{"formula": "an adlayer of AlF on Ru(0001)", "case": "1.02 nm² cell", "xc": "RPBE//rev-vdW-DF2", "remark": "not checked against measurements; at best metastable in rev-vdW-DF2; lies above a mixture of thinner and denser layers in rev-vdW-DF2", "mean adsorption energy per adsorbate (negative if bound) (12.8 per nm²) [eV]": -2.51}